Simulation summary

We ran GGA-PBEsol on BaIr2Ga5 (C2/m) and found that its density of electronic states g(E) within roughly 0.4 eV on either side of the Fermi level is 0.450 states/eV per atom. We ran r²SCAN on a Sc-on-Ti substitution in Co4WTi (#187) (on 1 of 6 sublattice sites) and found that its substitution energy is 0.25 eV. We ran r²SCAN on the (010) face of Zr3C2O (#12) (d_slab = 14.7 Å) and found that its surface energy is 2.36 J m-2. When the (001) surface of AuSnSb (Pbca) (6.6 Å film) is calculated with GGA-PBEsol, the density of electronic states g(E) within roughly 0.2 eV on either side of the Fermi level is 0.362 states/eV per atom. When the (110) face of MnNb4Ta3 (#123) (d_slab = 11.3 Å) is calculated with HISS (remark: doubtful: it includes the strain energy of another functional's geometry), the surface energy is 2.71 J m-2. When Zr3TiPd12 (P-3m1) is calculated with r²SCAN, the density of electronic states g(E) within roughly 0.4 eV on either side of the Fermi level is 0.256 states/eV per atom and the formation energy referenced to the P63/mmc phases of TiPd3 and ZrPd3 is 6.510 meV per atom. We ran HSE on the (001) surface of Hf2Ta2C3 (C2/m) (5.3 Å film) and found that its electron work function is 3.89 eV. When the (001) face of CaCs2F4 (#139) (d_slab = 7.4 Å) is calculated with r²SCAN+SOC, the surface energy is 0.16 J m-2. We ran SevenNet-0 (machine-learned potential) on a Hf-on-Ta substitution in Pd4TaMg3 (#123) (on 1 of 4 sublattice sites) and found that its substitution energy is -0.61 eV. We ran r²SCAN on neutral H at an interstitial site in Co13V3 (#38) (in the vanadium-rich limit, using a cell of 32 atoms) (remark: doubtful: it includes the strain energy of another functional's geometry) and found that its E_f is 0.25 eV. When Al2Fe5 (#166) is calculated with MEAM (force field), the stiffness matrix element C44 is 51.16 GPa, the Poisson's ratio ν_H in the Hill approximation is 0.305, the longitudinal sound velocity v_l (polycrystalline) is 5.931 km s⁻¹, the S-wave velocity of the polycrystalline material is 3.143 km s⁻¹ and the Debye characteristic temperature from elastic data is 455.5 K. We ran HSE on a Sn-on-Ga substitution in GaNaGeO4 (#82) (on 1 of 5 sublattice sites) and found that its computed widest DOS gap near the Fermi level E_F is 3.574 eV, its computed energy of the lowest unoccupied state relative to the highest occupied state is 0.555 eV, its total spin magnetic moment of the cell is 1 Bohr magnetons and its largest atomic spin magnetic moment is 0.143 Bohr magnetons. When the (100) face of AlHf2Si2 (#71) (d_slab = 3.8 Å) is calculated with r²SCAN (remark: doubtful: the cells may differ in a second way, such as a distortion that only some of them made, so their differences needn't come from the stated change), the surface energy is 1.80 J m-2. We ran WC on Zn3PtPd3Sc2 (#8) and found that its density of electronic states g(E) within roughly 0.4 eV on either side of the Fermi level is 0.352 states/eV per atom. When the (11-20) face of InZnZr4C2 (#187) (d_slab = 8.3 Å) is calculated with GGA-PBEsol, the electron work function is 3.10 eV. When neutral antisite Zn on the Ni sublattice in ZnNi4Sc (#216) (24-atom cell, chemical potentials of the pure elements) is calculated with HSE (remark: doubtful: it includes the strain energy of another functional's geometry), the E_f is -0.04 eV.